Mo2CoNi2Si4 (P-3m1), (11-20) slab, 7.5 Å film by PBEsol → work function 4.5 eV
Cu3SbSe4 (I-42m), substitutional Ru impurity at the Sb site, 1 in 4 by r²SCAN → DOS within ~0.4 eV of EF 0.374 states/eV per atom